{"compound": "an O vacancy with added N near the interface of amorphous La2O3 on amorphous SiO2", "system": "0.5 Å into the amorphous La2O3 from interface 1", "method": "HISS", "remark": "one site in one model; the same calculation in HSE06 missed its lab check", "thermodynamic charge-state transition energy (+1/-1) measured from the valence band top of amorphous La2O3 [eV]": 2.48}